| formula | case | theory | remark | result |
|---|---|---|---|---|
| CHCCH* dissociation to CHCC* and H* on Mo/Si-terminated t-MoSi2(110) | - | RPBE//rev-vdW-DF2 | a much lower path may exist | forward barrier Ea,fwd, referenced to the adsorbed reactant 1.70 eV |
| reaction BC* → B* + C* on Si-terminated PtSi(011) (axes b < a < c) | - | optB88-vdW//rev-vdW-DF2 | the same calculation in rev-vdW-DF2 missed its lab check; the surface itself rearranges; a much lower path may exist | forward barrier Ea,fwd, referenced to the adsorbed reactant 2.19 eV |
| the reaction SiC* → C* + Si* on Ir(111) | - | optB88-vdW//rev-vdW-DF2 | the same calculation in rev-vdW-DF2 missed its lab check | forward barrier Ea,fwd, referenced to the adsorbed reactant 0.20 eV |
| the reaction AlH2(iPr-amd)* → AlH2* + iPr-amd* on Al-terminated θ-CuAl2(001) | iPr-amd: N,N'-diisopropylacetamidinate | RPBE//rev-vdW-DF2 | the barrier may be too low, as DFT didn't follow the whole path; DFT didn't follow the whole path; the reactant is unbound in this method, so this means little | forward barrier Ea,fwd, referenced to the adsorbed reactant 0.53 eV |
| splitting of chemisorbed NH3 into adsorbed NH2 and a hydrogen adatom on Si-terminated CoSi2(111) | - | optB88-vdW//rev-vdW-DF2 | the same calculation in rev-vdW-DF2 missed its lab check; a stray imaginary mode, so a lower structure may lie near | forward barrier Ea,fwd, referenced to the adsorbed reactant 0.97 eV; apparent activation barrier, referenced to the gas-phase reactant 0.13 eV |
| CH3CH2OH(ad) → CH3CH2O(ad) + H(ad) on Cp/Ru(0001) (Cp precoverage 1.9 × 10¹⁴ cm⁻²) | surface cell area 1.59 nm² | optB88-vdW//rev-vdW-DF2 | the same calculation in rev-vdW-DF2 missed its lab check on clean surfaces' barriers | forward barrier Ea,fwd, referenced to the adsorbed reactant 0.57 eV; reverse barrier height, Eb,rev, from products at infinite separation on the surface 1.22 eV |
| reaction SiCH2CHCH2* → CH2CHCH2* + Si* on Si-terminated IrSi(011) (axes b < a < c) | - | rev-vdW-DF2 | this method missed its lab check; only an estimate, as no saddle converged | forward barrier Ea,fwd, referenced to the adsorbed reactant 0.42 eV |
| *CH2NH2 → *CHNH2 + *H on the Hf/N-terminated HfN(100) facet | - | rev-vdW-DF2 | this method missed its lab check; the program warned about an electronic state | forward barrier Ea,fwd, referenced to the adsorbed reactant 1.56 eV |
| the reaction SiHF* → SiF* + H* on Si-terminated tetragonal WSi2(112) | - | rev-vdW-DF2 | this method missed its lab check; the surface itself rearranges; the barrier may be too low, as DFT didn't follow the whole path | forward barrier Ea,fwd, referenced to the adsorbed reactant 0.63 eV |
| AlI* → Al* + I* on Mo(111) | - | optB88-vdW//rev-vdW-DF2 | the same calculation in rev-vdW-DF2 missed its lab check; the saddle is mainly another motion than the bond's breaking | forward barrier Ea,fwd, referenced to the adsorbed reactant 0.05 eV; apparent activation barrier, referenced to the gas-phase reactant -3.66 eV |
| the reaction SiH3OC(CH3)(CHC(CH3)(O))* → acac* + SiH3* on Rh(211) | acac: acetylacetonate | r²SCAN+rVV10//rev-vdW-DF2 | the same calculation in rev-vdW-DF2 missed its lab check; a lower, chelated state may have been missed; the path may rise further; it probably has a faster way to split; only an estimate, as no saddle converged; the slab's lower magnetic state isn't used; further bonds break past the saddle | forward barrier Ea,fwd, referenced to the adsorbed reactant 0.12 eV |
| the reaction Co(CO)* → Co* + CO* on Co(0001) | - | RPBE//rev-vdW-DF2 | the top lies below the separated reactants or products | forward barrier Ea,fwd, referenced to the adsorbed reactant -0.03 eV |
| SiCH2CHCH2* → CH2CHCH2* + Si* on the Co/Si-terminated CoSi(100) surface | - | r²SCAN+rVV10//rev-vdW-DF2 | the same calculation in rev-vdW-DF2 missed its lab check; the slab's lower magnetic state isn't used | forward barrier Ea,fwd, referenced to the adsorbed reactant 0.77 eV |
| reaction SiO* → O* + Si* on Si-terminated MnP-type RhSi(011) (axes b < a < c) | - | r²SCAN+rVV10//rev-vdW-DF2 | the same calculation in rev-vdW-DF2 missed its lab check | forward barrier Ea,fwd, referenced to the adsorbed reactant 1.42 eV; apparent activation barrier, referenced to the gas-phase reactant -1.95 eV |
| the reaction cyclo[CH(O)CHCHCHCH]* → (Cp)* + O* on Ni(111) | - | RPBE//rev-vdW-DF2 | - | forward barrier Ea,fwd, referenced to the adsorbed reactant 0.48 eV |
| Mo(NH)(PF3)3* → Mo(PF3)3* + NH* on the Mo/N-terminated β-Mo2N(001) surface | - | r²SCAN+rVV10//rev-vdW-DF2 | the same calculation in rev-vdW-DF2 missed its lab check | forward barrier Ea,fwd, referenced to the adsorbed reactant 0.62 eV |